Computed values

| crystal | space group | theory | result | expt. |
|---|---|---|---|---|
| NiErSi2 | #63 | DFT (r2SCAN) | theoretical density 7.43 g/cm³; signed distance to the hull of all other phases (positive above) -28 meV per atom; Fermi-level density of states 0.33 per eV per atom | - |
| Cd2As3Cl | #15 | r²SCAN+rVV10 | theoretical density 5.35 g/cm³; signed distance to the hull of all other phases (positive above) 10 meV per atom; cohesive energy 2.64 eV/atom | - |
| NeAs4XeO6 | Cm | vdW-DF3-opt2 | theoretical density 3.74 g/cm³; signed distance to the hull of all other phases (positive above) 13 meV per atom | - |
| Cr3GeC | #63 | DFT (r2SCAN) | theoretical density 6.77 g/cm³; signed distance to the hull of all other phases (positive above) -6 meV per atom; cohesive energy 4.43 eV/atom; Fermi-level density of states 0.45 per eV per atom | - |
| Ga4Pt3Li2Cs2 | #164 | DFT (PBE) | theoretical density 6.63 g/cm³; signed distance to the hull of all other phases (positive above) 10 meV per atom; cohesive energy 3.40 eV/atom; Fermi-level density of states 0.46 per eV per atom | - |
| LiSb2Te4 | #160 | DFT (r2SCAN) | theoretical density 6.05 g/cm³; signed distance to the hull of all other phases (positive above) 134 meV per atom; cohesive energy 2.46 eV/atom; Fermi-level density of states 0.66 per eV per atom | - |
| Li3P3O3N4 | #174 | DFT (r2SCAN) | theoretical density 2.71 g/cm³; cohesive energy 4.76 eV/atom | - |
| Pd3Hf | #194 | DFT (r2SCAN) | theoretical density 13.11 g/cm³; signed distance to the hull of all other phases (positive above) 32 meV per atom; cohesive energy 5.54 eV/atom; Fermi-level density of states 0.32 per eV per atom | - |
| ZnIr3 | #59 | DFT (r2SCAN) | theoretical density 18.98 g/cm³; signed distance to the hull of all other phases (positive above) 119 meV per atom; cohesive energy 5.71 eV/atom; Fermi-level density of states 0.71 per eV per atom | - |
| Ag6Cr2O9 | Fm-3m | r²SCAN+U | theoretical density 6.15 g/cm³; signed distance to the hull of all other phases (positive above) 38 meV per atom | - |
| 1T-ZrTe2 | #164 | DFT (r2SCAN) | theoretical density 5.89 g/cm³; signed distance to the hull of all other phases (positive above) -86 meV per atom; cohesive energy 4.48 eV/atom; Fermi-level density of states 0.14 per eV per atom | density = 6.38 g/cm³, cohesive energy = 4.58 eV per atom (heats of formation) |
| CsAu2Sn2 | C2/m | DFT (r2SCAN) | theoretical density 7.73 g/cm³; signed distance to the hull of all other phases (positive above) 5 meV per atom; cohesive energy 3.13 eV/atom; Fermi-level density of states 0.27 per eV per atom | - |